{"compound": "iron zinc gallium germanide FeZnGaGe", "space_group": "P42nm", "method": "r2SCAN", "volume [Å³ per atom]": 15}
{"compound": "BaAgCuSiTe4", "space_group": "I-4", "system": "temperature: 600, bands: hse06, carriers: holes, doping: 19", "method": "strained cells' levels (r2SCAN, without spin-orbit coupling)", "holes' deformation potential [eV]": 1.3}